Computed values

| formula | symmetry | functional | remark | highest optical phonon frequency at Γ [cm-1] |
|---|---|---|---|---|
| stannite Cu2GeMnSe4 | - | PET-OMat-S (machine-learned potential) | without LO-TO splitting | 242 |
| Al2PbS4 | I422 | PET-MAD-S 1.6 (machine-learned potential) | without LO-TO splitting | 515 |
| CoPbSc2 | P4/mmm | MACE-MPA-0 (machine-learned potential) | without LO-TO splitting | 223 |
| As2CsMg3PZn | Pmm2 | MACE-MPA-0+D3(BJ) (machine-learned potential) | without LO-TO splitting | 313 |